At the LAK on r2SCAN geometries level, an In atom (bonded to 6 O at 2.10 to 2.29 Å) in amorphous InGaZnO4 cooled from the melt at 3 K/ps (non-defective cell, melt-quench realization 8) (remark: such values missed their lab check, which had only other elements; a learned potential made the glass) shows a quadrupole coupling C_Q of ¹¹⁵In of -259 MHz.
At the r2SCAN meta-GGA level, an In atom (bonded to 6 O; 2.74 Å from the defect) at interstitial H (charge +1; as a hydroxyl; nearest metals Ga at 2.5 Å, Ga at 2.7 Å, In at 2.7 Å, In at 2.7 Å and Ga at 2.8 Å) in amorphous In-Ga mixed oxide with a molar In-to-Ga ratio of 1:1 (remark: such values missed their lab check, which had only other elements; a learned potential made the glass) shows a quadrupole coupling C_Q of ¹¹⁵In of -139 MHz and a field-gradient asymmetry η of 0.36.